compound & symmetry & method & minimum center-to-center spacing of two waveguides at a wavelength of 1550 nm [nm] \\
\hline
Al$_3$GaZn$_{12}$Sb$_8$Te$_{10}$ & No. 18 & MPB, on r2SCAN+rVV10 with the gap of HSE06 & 1164 \\
aluminium antimonide & - & MPB, on r2SCAN with the gap of HSE06 & 1127 \\